[r2SCAN+rVV10] NaCl·2H2O in P21/c: highest phonon frequency = 3690 cm-1, highest longitudinal phonon frequency at gamma = 3690 cm-1, mean phonon frequency = 955 cm-1, Debye temperature of the mean phonon frequency = 1832 K, widest phonon gap = 1820 cm-1, zero point energy = 177.6 meV/atom
[r2SCAN+rVV10] rhombohedral Ga2Mg3Se6 in R3: highest phonon frequency = 360 cm-1, highest longitudinal phonon frequency at gamma = 356 cm-1, mean phonon frequency = 178 cm-1, Debye temperature of the mean phonon frequency = 342 K, widest phonon gap = 28 cm-1, zero point energy = 33.1 meV/atom
[r2SCAN+rVV10] LaBiIn2Te4 in P2/m (remark: may be too low, without LO-TO splitting): highest phonon frequency = 146 cm-1
[r2SCAN] triclinic ordered Hf0.5Ti0.5O2 in P-1: highest phonon frequency = 847 cm-1, highest longitudinal phonon frequency at gamma = 829 cm-1, mean phonon frequency = 385 cm-1, Debye temperature of the mean phonon frequency = 739 K, widest phonon gap = 0 cm-1, zero point energy = 71.6 meV/atom
[r2SCAN+rVV10] tetragonal ordered Mg0.2Cd0.8Se in I-4: highest phonon frequency = 297 cm-1, highest longitudinal phonon frequency at gamma = 297 cm-1, mean phonon frequency = 138 cm-1, Debye temperature of the mean phonon frequency = 264 K, widest phonon gap = 82 cm-1, zero point energy = 25.6 meV/atom
[r2SCAN] In3AlN4 in Cm: highest phonon frequency = 701 cm-1, highest longitudinal phonon frequency at gamma = 699 cm-1, mean phonon frequency = 375 cm-1, Debye temperature of the mean phonon frequency = 719 K, widest phonon gap = 74 cm-1, zero point energy = 69.7 meV/atom
[r2SCAN+U] rhombohedral perovskite lanthanum cobalt oxide: highest phonon frequency = 688 cm-1, mean phonon frequency = 325 cm-1, Debye temperature of the mean phonon frequency = 623 K, widest phonon gap = 74 cm-1, zero point energy = 60.4 meV/atom, isochoric specific heat at 298 K = 0.405 J/(g K) [measured: Debye temperature 480 K]
[r2SCAN] tetragonal La4Si2O7S3 in I41/amd: highest phonon frequency = 1020 cm-1, highest longitudinal phonon frequency at gamma = 1020 cm-1, mean phonon frequency = 348 cm-1, Debye temperature of the mean phonon frequency = 667 K, widest phonon gap = 153 cm-1, zero point energy = 64.7 meV/atom
[r2SCAN+U+rVV10] hexagonal VRbBr3 in P63/mmc: highest phonon frequency = 261 cm-1, highest longitudinal phonon frequency at gamma = 258 cm-1
[r2SCAN] NaAlW2O8 in C2/c: highest phonon frequency = 1035 cm-1, highest longitudinal phonon frequency at gamma = 1035 cm-1, mean phonon frequency = 400 cm-1, Debye temperature of the mean phonon frequency = 767 K, widest phonon gap = 227 cm-1, zero point energy = 74.4 meV/atom
[r2SCAN] trigonal V2Mg4O9 in P-3c1: highest phonon frequency = 823 cm-1, highest longitudinal phonon frequency at gamma = 823 cm-1, mean phonon frequency = 405 cm-1, Debye temperature of the mean phonon frequency = 777 K, widest phonon gap = 0 cm-1, zero point energy = 75.3 meV/atom
[r2SCAN] tetragonal Co2YSi2 in I4/mmm: highest phonon frequency = 410 cm-1, mean phonon frequency = 265 cm-1, Debye temperature of the mean phonon frequency = 509 K, widest phonon gap = 92 cm-1, zero point energy = 49.3 meV/atom, isochoric specific heat at 298 K = 0.409 J/(g K)